Computed values

## F-43m AlAs(110) on Cm ScAl3N4(010) [wurtzite (11-20)]
r2SCAN+rVV10 results
work of separation (WoS): 1.34 J m⁻²
shortest interatomic distance across the interface: 1.86 Å
dipole-induced potential shift at the interface: 1.40 eV

## orthorhombic BaCl₂(100)/orthorhombic Rb₂ZnCl₄(001) junction
r2SCAN+rVV10 results
work of separation (WoS): 0.337 J m⁻²
shortest interatomic distance across the interface: 3.06 Å
dipole-induced potential shift at the interface: 1.38 eV

## Fm-3m SrF2(111) on P-3m1 MgI2(0001)
r2SCAN+rVV10 results
work of separation (WoS): 0.231 J m⁻²
shortest interatomic distance across the interface: 3.63 Å
dipole-induced potential shift at the interface: 0.200 eV

## rock-salt MgO(100)/cubic ScNiSb(100) junction, coincidence cell 2
r2SCAN+rVV10 results
work of separation (WoS): 0.890 J m⁻²
shortest interatomic distance across the interface: 1.94 Å
dipole-induced potential shift at the interface: -0.862 eV